formula; space group; theory; remark; result
Ba₂Rh₂Si₃Ge₃; C2, No. 5; DFT-PBEsol; -; "density of states within about 0.4 eV of the Fermi energy 0.416 states/eV per atom; G_VRH 47.78 GPa; aggregate Young's modulus Y (VRH) 122.6 GPa; highest phonon frequency at q = 0 for the cell used in the calculation 346.4 cm-1; mixing energy relative to BaRhGe₃ and BaRhSi₃ in the I4mm structure -3.525 meV atom⁻¹; νH 0.283"
In4N3P; Pm; rSCAN; doubtful: it includes the strain energy of another functional's geometry; ΔEf 0.0 eV per atom
Sr₃PbTe₄; Pmmm, No. 47; DFT-PBEsol; -; calculated minimum direct energy gap 1.620 eV
WNi₂; Immm, No. 71; DFT (r2SCAN); without LO-TO splitting; ω_max(Γ) 268 cm-1